| Crystal | Space group | Case | Theory | Remark | a_iso(²⁷Al) [MHz] | b(²⁷Al) = (A∥ − A_iso)/2 [MHz] |
|---|---|---|---|---|---|---|
| α-Al₂O₃ | R3̄c, #167 | defect pair of chlorine incorporated on the oxygen sublattice and gallium incorporated on the aluminum sublattice, charge 0, spin 1/2, about C1 symmetry, nucleus: Al with 5 O at 1.78 to 2.00 Å and 1 Cl at 2.13 Å, 4.18 Å from the atom with the most spin | r²SCAN on HSE06 geometries | this charge is never the stable one; the isotropic part lacks core polarization | 12.0 | 0.63 |
| 2H-AlN | - | defect pair of scandium incorporated on the aluminum sublattice and a vacancy on the aluminum sublattice, charge -1, spin 1, about Cs symmetry, nucleus: Al with 4 N at 1.87 to 1.89 Å, 1.87 Å from the atom with the most spin, mean of 2 alike | DD-PBE0 on HSE06 geometries | the isotropic part lacks core polarization | -14.5 | 0.52 |